First-principles data

formula & space group & case & theory & result \\
\hline
Ni$_5$Ba$_2$Ge$_4$ & #12 & - & PBEsol & N(E) within ~0.4 eV of E$_F$ 0.591 states/eV per atom \\
Ag2LiScCl6 & Fm-3m & at 4.5 GPa & AM05 & CBM effective mass 0.33 m0 \\